First-principles data

Crystal	System	Theory	Remark	Total electron-impact ionization cross section at 10 eV [Å²]	Total electron-impact ionization cross section at 12 eV [Å²]	Total electron-impact ionization cross section at 15 eV [Å²]	Total electron-impact ionization cross section at 20 eV [Å²]	Total electron-impact ionization cross section at 30 eV [Å²]	Total electron-impact ionization cross section at 50 eV [Å²]
gaseous EtCOMe	name: 2-butanone	binary-encounter-Bethe (BEB) theory on G0W0 levels//ωB97X-D3(BJ)	not checked against measurements	0.0145	0.199	1.00	3.60	7.70	11.3
gaseous RhF(CO)3	name: tricarbonylfluororhodium	binary-encounter-Bethe (BEB) theory on G0W0 levels//ωB97X-D3(BJ)	not checked against measurements	0.104	0.671	1.88	4.45	9.25	13.8
gaseous W(O)Me2	name: dimethyloxotungsten	binary-encounter-Bethe (BEB) theory on G0W0 levels//ωB97X-D3(BJ)	not checked against measurements; a ground state's spin is unsure	0.234	0.848	2.43	5.67	9.89	13.1
gaseous Si2H4	name: disilene	binary-encounter-Bethe (BEB) theory on G0W0 levels//ωB97X-D3(BJ)	not checked against measurements	0.825	1.56	3.12	5.55	8.38	9.67
gaseous YMe2(OH)	name: hydroxodimethylyttrium	binary-encounter-Bethe (BEB) theory on G0W0 levels//ωB97X-D3(BJ)	not checked against measurements	0.475	1.31	3.34	6.61	10.8	13.9
gaseous RuS2	name: ruthenium disulfide	binary-encounter-Bethe (BEB) theory on G0W0 levels//ωB97X-D3(BJ)	not checked against measurements; a ground state's spin is unsure	0.382	1.55	3.92	7.10	11.0	13.6
gaseous Ti(vinyl)(OMe)3	name: trimethoxo(vinyl)titanium	binary-encounter-Bethe (BEB) theory on G0W0 levels//ωB97X-D3(BJ)	not checked against measurements	0.131	1.20	3.47	8.58	16.0	22.4
gaseous SiF3(NEt2)	name: (diethylamino)trifluorosilane	binary-encounter-Bethe (BEB) theory on G0W0 levels//ωB97X-D3(BJ)	not checked against measurements	0.0504	0.288	1.19	4.61	10.8	16.6
gaseous RuBr(CO)2	name: bromodicarbonylruthenium	binary-encounter-Bethe (BEB) theory on G0W0 levels//ωB97X-D3(BJ)	not checked against measurements	0.136	1.16	3.12	6.26	11.0	14.8
gaseous InHMe2	name: hydridodimethylindium	binary-encounter-Bethe (BEB) theory on G0W0 levels//ωB97X-D3(BJ)	not checked against measurements	0.0971	0.725	2.00	4.65	8.23	11.1
gaseous Co(PF3)3	name: tris(trifluorophosphine)cobalt	binary-encounter-Bethe (BEB) theory on G0W0 levels//ωB97X-D3(BJ)	not checked against measurements	0.261	0.736	1.58	4.14	10.5	17.5
gaseous Se(NH2)	name: amidoselenium	binary-encounter-Bethe (BEB) theory on G0W0 levels//ωB97X-D3(BJ)	not checked against measurements	0.387	1.12	2.23	3.85	5.94	7.36